First-principles data

CaSn3 [Pm-3m], geometry optimized at the r²SCAN level by LAK (remark: the lattice has imaginary phonons at 295 K in one or more functionals) => ballistic conductance per unit area across the (001) plane 0.410 ×10¹⁵ S/m², ballistic conductance per unit area across the (110) plane 0.413 ×10¹⁵ S/m², ballistic conductance per unit area across the (111) plane 0.407 ×10¹⁵ S/m²
LuCuSi [P63/mmc], r2SCAN structure by DFT (PBEsol) => ballistic conductance per unit area across the (0001) plane 0.291 ×10¹⁵ S/m², ballistic conductance per unit area across the (10-10) plane 0.389 ×10¹⁵ S/m², ballistic conductance per unit area across the (11-20) plane 0.398 ×10¹⁵ S/m², ballistic conductance per unit area across the (10-11) plane 0.382 ×10¹⁵ S/m²